DFT results

formula, symmetry, system, method, calculated minimum direct band gap [eV]
triclinic Ag2Al2Se2TeS, P1, at p = 6 GPa, CAM-B3LYP, 5.143